Computed values

crystal & symmetry & system & method & remark & result & experiment \\
\hline
Dy$_3$CuSiS$_7$ & P6$_3$ & - & r²SCAN+rVV10 & - & formation energy -1.81 eV per atom & - \\
Pb$_{3}$Pa & No. 221 & - & OFR2 & - & formation energy -0.07 eV per atom & - \\
scheelite-type YVO4 & I41/a & - & Boltzmann equation in r²SCAN & - & share of the lattice thermal conductivity that is tunnelling between modes at 300 K by the Boltzmann equation in r2SCAN 5.34 %; ratio of the best direction's lattice thermal conductivity to the worst's at 300 K by the Boltzmann equation in r2SCAN 1.24; lattice thermal conductivity in its worst direction at 300 K by the Boltzmann equation in r2SCAN 6.44 W/(m K); mean width of the phonons, as a share of their frequency, at 300 K by the Boltzmann equation in r2SCAN 1.56 %; mean lattice thermal conductivity at 300 K by the Boltzmann equation in r2SCAN 7.48 W/(m K); mean lattice thermal conductivity in r2SCAN at 300 K in grains of 20 nm 3.75 W/(m K) & YVO4 (zircon, I41/amd): thermal conductivity = 9.6 W/(m K) (single crystal, along a, 300 K, undoped) \\
ordered Cd$_{0.25}$Zn$_{0.75}$S & No. 121 & - & BSE on r²SCAN & - & linear dichroism of the S K edge 0.02 Mb; depth of the S K edge's first peak under the conduction band by the Bethe-Salpeter equation -1.1 eV & - \\
trigonal NiTiTeO₆ & P-31c & - & r²SCAN+U & - & density 5.56 g/cm³; energy above competing phases 56 meV/atom & - \\
BiCaBa & No. 129 & - & r²SCAN+rVV10 & - & bulk modulus 28 GPa & - \\
Pt3Tl & Pm-3m & - & r²SCAN & - & volume 16.8 Å³ per atom & - \\
BaTa2V2O11 & R-3m & - & r²SCAN & - & magnetic moment 0.00 μB per atom & - \\
PbZrO4 & I41/a & - & r²SCANh & - & volume 12.0 Å³ per atom & - \\
In$_{3}$Te$_{2}$ & No. 166 & - & r²SCAN & - & formation energy -0.35 eV per atom & - \\
tausonite (strontium titanate) & - & - & HSE06, of the electrons alone, at long wavelengths & - & birefringence 0.000; refractive index 2.252 & refractive index = 2.41 (visible light); SrTiO3 (phase not stated): size of the birefringence = 0.001 (single crystal, 99% 18O-substituted, ferroelectric, approximate low-temperature maximum, zero field, rotating analyzer) \\
Ba2Cu3O5 & Cmmm & - & Slack's formula on r²SCAN+U's elastic constants & - & lattice thermal conductivity at 300 K by Slack's formula 5.23 W/(m K) & - \\
MgCa$_{3}$Se$_{4}$ & No. 123 & (110) face & DD-RSH-CAM, as a correction to r²SCAN+rVV10 & - & ionisation energy by DD-RSH-CAM 5.46 eV; electron affinity by DD-RSH-CAM 1.93 eV & - \\
Bi$_{10}$Te$_{3}$ & No. 166 & temperature: 300 & Boltzmann equation in PET-OMAD, on a structure that the potential relaxed and DFT didn't & without scattering by electrons; metallic, and in good metals electrons carry most of the heat; the lattice part leaves out scattering by electrons, so may be too high & mean lattice thermal conductivity at 300 K by the Boltzmann equation in a learned potential 1.47 W/(m K); lattice thermal conductivity in its best direction at 300 K by the Boltzmann equation in a learned potential 1.54 W/(m K); lattice thermal conductivity in its worst direction at 300 K by the Boltzmann equation in a learned potential 1.32 W/(m K); ratio of the best direction's lattice thermal conductivity to the worst's at 300 K by the Boltzmann equation in a learned potential 1.17; mean lattice thermal conductivity with one isotope of each element at 300 K by the Boltzmann equation in a learned potential 1.47 W/(m K); lattice thermal conductivity along a at 300 K by the Boltzmann equation in a learned potential 1.54 W/(m K) & - \\
Bi$_{3}$Ba$_{4}$ & No. 220 & (100) face & r²SCAN+rVV10 & - & surface energy 0.51 J/m² & - \\
HfTiN2 & R-3m & - & r²SCAN & - & formation energy -1.91 eV per atom & - \\